r2SCAN+rVV10 gives the tetragonal cadmium tin arsenide (101)/cubic gallium nitride (110) interface an interfacial work of separation of 0.65 J/m², a minimum distance across the interface d_min of 2.22 Å and an interfacial dipole energy of -0.25 eV.
r2SCAN+rVV10 gives the cubic tantalum nitride (100)/rhombohedral boron (01-12) interface (remark: this method failed a lab check: work of separation) an interfacial work of separation of 2.67 J/m².
DFT (r2SCAN) predicts that Sb in place of As or P at the interface of In0.5Al0.5As on InP(001) (1.43×10¹⁴ per cm²) has a dopant energy at the interface relative to that in bulk InP of -0.02 eV, a dopant energy at the interface relative to that in bulk In0.5Al0.5As of -0.06 eV, a partitioning energy (bulk In0.5Al0.5As minus bulk InP) of 0.04 eV and a band offset shift (In0.5Al0.5As − InP) of -0.01 eV.
DFT (r2SCAN) predicts that substitutional Sn on the Ge site at the NiGe(101)/Ge(111) interface (1.79×10¹⁴ per cm²) (remark: an idealized interface; this method failed its lab check) has a substitutional impurity energy in the bulk of the germanium, referenced to the principal interfacial site of 0.53 eV, a substitutional dopant energy in the sixth germanium atomic layer from the interface, referenced to the primary interface site of 0.51 eV, a solute energy relative to the main interface site (Ge site, third atomic layer on the Ge side) of 0.43 eV, an energy on the substitutional site in the first atomic layer of Ge relative to the main interface site of 0.38 eV, a site energy w.r.t. the main interface site (substituting for Ge, 1st NiGe atomic layer) of 0.00 eV and a ΔE vs. main interface site (Ge site, 3rd atomic layer of NiGe) of 0.20 eV.